RPA@PBEsol predicts that Co2Al in P63/mmc (remark: doubtful: it includes the strain energy of another functional's geometry) has a ΔEf of -0.12 eV/atom.

LDA gives orthorhombic Al2As3In in Imm2 an electron effective mass of 0.08 mₑ.

MACE-MPA-0 (machine-learned potential) gives orthorhombic AsCrZr in Pnma a Voigt–Reuss–Hill shear modulus of 70.94 GPa, an E_Hill of 181.3 GPa, a Poisson's ratio from the Hill-averaged bulk and shear moduli of 0.278, a polycrystalline longitudinal sound velocity of 5.561 km/s, a vt (polycrystal) of 3.083 km/s and a Debye temperature derived from elastic moduli of 404.3 K.

BEEF-vdW predicts that cubic Mg2OSc6 in Fm-3m (ε_biax = -3.6% in the (001) plane) has an atomic volume of 20.1 A^3/atom.

HSE06 gives orthorhombic CdKS4TlZr in I222 a theoretical direct band gap of 3.429 eV.

TASK gives PdHgF6 in R-3 an electron effective mass of 2.90 mₑ.

DD-r2SCANH gives SnAt2 in R-3m a theoretical direct band gap of 1.780 eV.

r2SCAN gives tetragonal Au2LaPbZn in P4/nmm an atomic volume of 23.7 A^3/atom.

LDA predicts that hexagonal CIn2Sn in P6_3/mmc has a ΔEf of 0.63 eV/atom.

r2SCAN gives PdIn in Pm-3m (+3.6% biaxial strain in the (110) plane) an atomic volume of 18.1 A^3/atom.

r2SCAN gives rhombohedral CoNiSi3V in R3m a lattice parameter a of 3.778 angstrom, a length of lattice vector c of 18.87 angstrom, a crystal density of 5.401 g/cc, a mean NN distance of 2.316 angstrom, a min. Si–1NN distance of 2.316 angstrom and a maximum distance from Si to its first-shell neighbors of 2.664 angstrom.

vdW-DF-C09 gives K2BaIrO4 in I-4m2 (remark: doubtful: it includes the strain energy of another functional's geometry) a ΔEf of -1.83 eV/atom.